## amorphous In-Ga-Zn oxide (In:Ga:Zn = 2:1:2), H atom (of a hydroxyl; nearest O at 0.969 and 2.34 Å; its O has Zn at 1.99 Å (which has 4 O), Ga at 2.05 Å (6 O), Zn at 2.08 Å (5 O)) at interstitial H (charge +1; as a hydroxyl; nearest metals Zn at 2.3 Å, Ga at 2.5 Å, Zn at 2.5 Å, In at 2.7 Å and Ga at 2.9 Å)
LAK on r2SCAN geometries results
remark: such values missed their lab check, which had only other elements; a learned potential made the glass
²H quadrupole coupling constant C_Q: 0.289 MHz
EFG asymmetry parameter η: 0.07

## (10-14)-oriented NiCl2 surface, ligand transfer Cl* + Zn(CH3)2 → CH3* + ZnCl(CH3), which hands CH3 to a top Ni atom (originally bonded to 5 Cl), periodic surface cell, 1.44 nm² in area
HSE06-D3(BJ)//r2SCAN+rVV10 results
remark: not checked against measurements
adsorption energy of the unreacted molecule (negative = exothermic): -0.63 eV

## phosphorus substituting for silicon with added hydrogen close to the interface of SiO2 with the (0001) and (000-1) faces of 4H-SiC, 0.8 Å inside 4H-SiC from interface 1, SiO2/4H-SiC on the (0001) Si face
HISS results
remark: one site in one model; the same calculation in HSE06 missed its lab check
ε(+2/+1) − E_VBM, 4H-SiC: 1.18 eV

## SiC in F-43m, C vacancy at the perfect screw dislocation, Burgers vector 1/2⟨110⟩, line along ⟨110⟩, core structure: glide set, reconstructed with a double period, one defect per 12.3 Å of line
HSE06 on r2SCAN geometries results
remark: not checked against measurements
equilibrium charge state q at the dislocation core for EF = E_VBM + Eg/2: 2 e
equilibrium charge state q in the bulk for EF = E_VBM + Eg/2: 2 e
charge transition level ε(+2/+1) at the dislocation core, relative to the bulk VBM: 1.12 eV
charge transition level ε(+1/0) at the dislocation core, relative to the bulk VBM: 1.40 eV
charge transition level ε(0/-1) at the dislocation core, relative to the bulk VBM: 2.12 eV
bulk defect level (+2/+1) above Ev: 1.75 eV

## Cl-doped amorphous Ga-Zn-O (one Cl_O, Ga:Zn = 5:1), average over sites, Fermi energy at the conduction band bottom, with respect to ½Cl2 and ½O2
DD-PBE0 results
remark: a learned potential made the glass; not checked against measurements
E_form, charge state +1: 3.73 eV
E_form, charge state -1: 2.70 eV

## aqueous conversion of [Y(HSO4)(H2O)8]²⁺ (tricapped trigonal prismatic, singlet, ligand bound by 1 sulfuryl O, protonated at sulfuryl O) to [Y(HSO4)(H2O)6]²⁺ (dodecahedral, singlet, ligand bound by 2 sulfuryl O, protonated at sulfuryl O), balanced by liquid water; ligand, in any protonation state: sulfate
r2SCAN-D4/SMD//B3LYP-D4 with no outer waters results
remark: not checked against measurements
standard ΔG at 25 °C: -0.1 kJ mol⁻¹

## cubic diamond (C), Zn in an interstitial position
HSE06 results
remark: a lower state may be missing; not converged with the cell's size; the host's gap may be too narrow; this method missed its lab check
ε(0/−) − Ev: 2.68 eV
Ec − ε(0/−): 2.62 eV
ε(−/2−) − Ev: 4.88 eV
Ec − ε(−/2−): 0.41 eV

## cubic Pt in Fm-3m, #225, [011] step on the (100) surface, vicinal model: unreconstructed (11 -1 1), single-height steps, terrace width = 15.2 Å
PBEsol results
remark: the same calculation in r2SCAN+rVV10 missed its lab check; not converged with the slab's thickness or the k-mesh
ledge formation energy per edge repeat unit: 39 meV
E_step per unit length: 13.9 meV/Å

## GaF3(01-12) at its fivefold site, ligand transfer F* + GeCl4 → Cl* + GeFCl3, which hands Cl to a top Ga atom (originally bonded to 5 F), 2.01 nm² cell
ωB97M-V//r2SCAN+rVV10 results
remark: r2SCAN+rVV10 missed its lab check on barriers
barrier height measured from the adsorbed state: 0.21 eV
transition-state energy relative to the separated reactants: -0.54 eV
reverse barrier height referenced to the adsorbed products: 0.27 eV

## amorphous mixed oxide of indium, gallium and zinc in the atomic proportions 3:1:1, Zn atom (bonded to 4 O; to 5 O without the defect; 2.07 Å from the defect) at an O vacancy with one H 3.9 Å away (charge +1; as H on metal; the missing O was bonded to 1 In and 3 Zn; the metals nearest to the vacant site are Zn at 2.0 Å, Zn at 2.1 Å, Zn at 2.4 Å, In at 2.5 Å and In at 3.0 Å)
r²SCAN results
remark: such values missed their lab check; a learned potential made the glass
QCC C_Q for Zn-67: -18.0 MHz
EFG asymmetry parameter η: 0.66

## zinc-blende SiGe, Cu dopant on a Si site, an ordered alloy, charge -3, atom: Ge with 1 Cu at 2.29 Å and 3 Si at 2.39 Å, 2.3 Å from the defect
PBEsol ΔSCF on r2SCAN geometries results
remark: such values missed their lab check; one k-point can split like atoms by about 0.3 eV
Ge 2p XPS chemical shift relative to the defect-free host: -1.43 eV

## hafnon (HfSiO4), pair made of a Si-on-Hf antisite and a Ti dopant on a Hf site, lowest formation energy configuration for each q
DD-r2SCAN results
remark: the supercell may bias an open shell's anisotropy; not checked against measurements
formation energy shift per percent of tensile biaxial (001) strain, q = +1, at EF = EV: 520 meV/%
strain derivative of the defect formation energy for uniaxial stress along [100] (tensile strain positive), charge state +1, EF at the VBM, minimum over defect orientations: 213 meV/%
strain coefficient of the formation energy (tension positive) for uniaxial loading along [100] with free lateral relaxation, most positive over orientations, charge +1, Fermi level at EV: 281 meV/%

## tetragonal Hf2 Si1 in I4/mcm, #140, pair made of O in an interstitial position and a Hf monovacancy
RPBE results
remark: not checked against measurements
defect formation energy relative to the lowest-energy O site at the Hf-rich limit where a native defect becomes spontaneous: 4.14 eV
defect formation energy relative to the lowest-energy O site at the Si-rich limit where a native defect becomes spontaneous: 2.04 eV
E_f − E_f,min for O sites at mid-range chemical potentials: 3.05 eV

## MoF6* dissociation to MoF5* + F* on CO/Mo(110) with 10.7 CO species/nm², slab area 1.12 × 10⁻¹⁴ cm² per cell
optB88-vdW//rev-vdW-DF2 results
remark: the same calculation in rev-vdW-DF2 missed its lab check on clean surfaces' barriers; any barrier to entering the layer is left out
ETS − E(gas-phase reactant): -0.08 eV

## amorphous mixed oxide of indium, gallium and zinc in the atomic proportions 2:1:3, Ga atom (bonded to 4 O at 1.84 to 1.88 Å), defect-free quenched configuration #6
r2SCAN with semicore states results
remark: such values missed their lab check; a learned potential made the glass
C_Q (e²qQ/h) of ⁷¹Ga: 9.7 MHz

## zinc-blende GaAs in F-43m, Cu on Ga's site next to interstitial Li, in its lowest form at each charge
r²SCAN results
principal value of the isotropic elastic dipole tensor, P, for q = -1 and EF = E_VBM (positive = expansive): 0.5 eV

## (10-10)-oriented LaCl3 surface, reaction La(HCOO)2* + Cl* → La vacancy + LaCl(HCOO)2(g) at a top La atom (originally bonded to 8 Cl), periodic surface cell, 1.96 nm² in area
r2SCAN+rVV10 results
remark: not checked against measurements
etch product desorption energy: 5.00 eV

## bare (001) surface of monoclinic HfO2, Cl atom (in Cl4Ta; bonded to Ta; one of 2 alike) of reacted TaCl5 (split into Cl4Ta (on Hf and O) and Cl (on Hf)), adsorbate coverage of 0.95 per nm²
r2SCAN on r2SCAN+rVV10 geometries results
remark: the surface is metastable, as it has a lower form; other products may be lower
Bader charge on Cl in the ground state: -0.53 e
Bader atomic charge q(Cl) in the core-hole final state, hole charge counted: 0.10 e
gain in QTAIM electron population of the adsorbate due to the core hole (exaggerates the charge transfer): 0.27
range of initial-state Cl 2p3/2 core-level shifts among like atoms (max − min): 0.14 eV

## elementary step SiH3CH3* → SiH2CH3* + H* on the Si-precovered (7.6 per nm²) Si-terminated IrSi(011) surface, axes b < a < c, slab area 1.57 × 10⁻¹⁴ cm² per cell
rev-vdW-DF2 results
remark: not checked against measurements
surface reaction energy ΔE, each adsorbate in its own cell: -0.89 eV

## CuAu-type InGaAs2, pair made of a Sn dopant on an In site and a Ga monovacancy, ordered alloy, lowest-energy configuration for each charge state
HSE06 results
remark: not checked against measurements
change in charged-state formation energy at EF = VBM, q = -1, hydrostatic ΔV/V = -1.5%: -88 meV
change in charged-state formation energy at EF = VBM, q = -1, hydrostatic ΔV/V = +1.5%: 62 meV
E_form(ε_biax = -2%) − E_form(ε_biax = 0), (001) plane, q = -1, EF = EV: -157 meV
E_form(ε_biax = +2%) − E_form(ε_biax = 0), (001) plane, q = -1, EF = EV: 2 meV
change in defect formation energy at -1% strain under uniaxial stress along [100] of the tetragonal cell for charge state -1, most favorable orientation, Fermi level at the VBM: -75 meV
change in defect formation energy at +1% strain under uniaxial stress along [100] of the tetragonal cell for charge state -1, most favorable orientation, Fermi level at the VBM: -24 meV

## Si/Ti-terminated Ti5Si3(0001) with adsorbed C6H6
r2SCAN+rVV10//rev-vdW-DF2 results
remark: the same calculation in rev-vdW-DF2 missed its lab check on binding energies; run without spin, with rev-vdW-DF2's change with spin added; the program warned about an electronic state
adsorption Gibbs free energy ΔG_ads(T, p) at T = 200 °C and p = 10 Pa, harmonic approximation: -0.84 eV
adsorption Gibbs free energy ΔG_ads(T, p) at T = 300 °C and p = 10 Pa, harmonic approximation: -0.59 eV
adsorption Gibbs free energy ΔG_ads(T, p) at T = 400 °C and p = 10 Pa, harmonic approximation: -0.33 eV

## bare Ag(111) following sulfur adsorption, 4.6 × 10¹⁴ cm⁻² S added, removal of one surface atom as Ag(g), periodic surface cell, 0.86 nm² in area
rev-vdW-DF2//r2SCAN+rVV10 results
remark: not checked against measurements; a rebuilt layer, which a real surface needn't reach; an upper bound
removal energy at the easiest site found, with any ligands taken from the surface: 2.90 eV

## hydroxylated hexagonal La2O3(0001), with 10.0 OH per nm², S atom (in SH; bonded to H, and to La of the surface; accepting 5 H bonds from O) of reacted H2S (split into SH (on La) and H (on O)), coverage 0.83 per nm²
r2SCAN ΔSCF on r2SCAN+rVV10 geometries results
remark: not checked against measurements; one of several forms of this termination; the surface is metastable, as it has a lower form; other products may be lower
S 2p3/2 CLS in the initial-state approximation, relative to S bonded to 2 H in an isolated H2S molecule: -3.10 eV

## zinc-blende InP, Ga dopant on a P site, charge +3, spin 1/2, about Cs symmetry, nucleus: In with 4 P at 2.54 to 2.59 Å, 5.72 Å from the atom with the most spin, mean of 2 alike
HSE06 results
remark: this charge is never the stable one
Voronoi spin population of the atom: 0.018 electrons
integrated s spin density inside the atomic PAW sphere: 0.003 electrons
spin-up minus spin-down p occupation in the atom's PAW sphere: 0.015 electrons
d-orbital spin population in the atom's PAW sphere: 0.004 electrons

## cubic BN, pair made of an O dopant on a N site and a B monovacancy, charge 0, spin 1, about C3v symmetry, nucleus: B with 4 N at 1.51 to 1.58 Å, 1.51 Å from the atom with the most spin, mean of 3 alike
PBEsol on HSE06 geometries results
isotropic component of the boron-11 hyperfine interaction: -6.04 MHz
b(¹¹B) (A∥ = a + 2b): 1.01 MHz
nuclear quadrupole coupling constant of ¹¹B: -0.50 MHz
Voronoi spin population of the atom: -0.002 electrons

## dissociation of adsorbed CH2C(O)CHC(O)O into adsorbed CH2C(O)CHCO and O on Rh(100)
harmonic transition-state theory on optB88-vdW//rev-vdW-DF2 results
remark: the same calculation in rev-vdW-DF2 missed its lab check on barriers
log10 of the forward rate coefficient in s⁻¹ at 200 °C: 1.0
log10 of the forward rate coefficient in s⁻¹ at 300 °C: 3.1
log10 of the forward rate coefficient in s⁻¹ at 400 °C: 4.6
log10 of the backward rate constant in site⁻¹ s⁻¹ at 300 °C and unit coverages: 1.5

## Si2H6(ads) → SiH3SiH2(ads) + H(ads) on NbSi2(10-12) (Si termination, I precoverage 5.2 nm⁻²), slab area 1.53 × 10⁻¹⁴ cm² per cell
optB88-vdW//rev-vdW-DF2 results
remark: the same calculation in rev-vdW-DF2 missed its lab check on clean surfaces' barriers; the layer rearranges into a higher form than its reference, and a lower one may exist; any barrier to entering the layer is left out; no saddle, as the path falls straight to the products
peak energy of the proposed reaction pathway with respect to the gaseous reactant: -0.44 eV

## aqueous reaction NH2OH + H16OSi10 (SMILES O[SiH]1[SiH]2[SiH2][SiH]3[SiH2][SiH]([SiH2]2)[SiH2][SiH]1[SiH2]3) → H19NO2Si10 (SMILES NO[SiH](O)[SiH]1[SiH2][SiH]2[SiH2][SiH2][SiH2][SiH]([SiH2]2)[SiH2]1), 1 mol dm⁻³ in pure water, undissociated forms, no explicit solvent
r2SCAN-D4/SMD//B3LYP-D4 results
remark: checked against only a few measurements
change in Gibbs energy on reaction at 25 °C: -47.2 kJ mol⁻¹

## amorphous InGaO_x (In/Ga = 3/1), O atom (bonded to 3 In and 1 Ga; 3.00 Å from the defect) at an O vacancy holding two H (charge +2; as one H on metal and a hydroxyl; the missing O was bonded to 2 In and 2 Ga; nearest metals Ga at 1.8 Å, In at 2.4 Å, Ga at 2.4 Å, In at 2.4 Å and Ga at 3.4 Å)
r²SCAN results
remark: not checked against measurements; a learned potential made the glass; without the cell's charged background, about 0.2 eV higher per unit of positive charge; with the core hole its sign may differ
ΔEB(O 1s, initial state) with respect to the pristine-film O average: 0.15 eV
initial-state oxygen 1s core-electron binding energy minus that of the same atom without the defect: -0.07 eV

## amorphous mixed oxide of indium, gallium and zinc in the atomic proportions 1:1:4, O atom (bonded to 2 In and 2 Zn; 3.75 Å from the defect) at an O vacancy (charge 0; the missing O was bonded to 4 Zn; nearest metals Zn at 1.6 Å, Zn at 1.9 Å, Zn at 1.9 Å, Zn at 3.0 Å and In at 3.6 Å)
HSE06 on r2SCAN geometries results
remark: such values missed their lab check; a learned potential made the glass
¹⁷O quadrupolar coupling constant C_Q: -4.02 MHz

## Al diffusion along the coincidence interface of Cu(111) with W(110), matched at 10:8 surface cells, rotated by 5.3°, W strained by -0.3% and -2.3%
RPBE results
remark: the same calculation in r2SCAN missed its lab check; an idealized interface
diffusion activation energy along [-101], including any defect formation: 1.68 eV
diffusion activation energy along [1-21], including any defect formation: 1.63 eV
activation energy difference relative to bulk diffusion, along the easiest direction: -0.01 eV
Qgb,min − Q_bulk + E_seg: -0.23 eV

## bixbyite In2O3, Ru dopant on an In site, S6-symmetric In site, charge +2, 3 unpaired electrons, free-carrier scattering excluded
PBEsol (partly with r2SCAN force constants) + T-matrix and Boltzmann transport results
remark: the same calculation in r2SCAN missed its lab check on dopants that give free carriers; the defect's scattering is probably a little low; leaves out scattering by the defect's spin or reorientation; the change in the bonds probably reaches beyond the atoms calculated
κ_lat(300 K) at a defect concentration of 1×10¹⁷ cm⁻³: 12.8 W/mK
κph (T = 300 K, n_def = 1 × 10¹⁸ cm⁻³): 12.8 W/mK
300 K lattice thermal conductivity at a defect density of 1E19 cm-3: 12.7 W/mK
phononic thermal conductivity at 300 K with 1 × 10²⁰ defects per cubic centimeter: 11.8 W/mK
lattice thermal conductivity at 300 K for a defect concentration of 1 × 10²¹ cm⁻³: 8.49 W/mK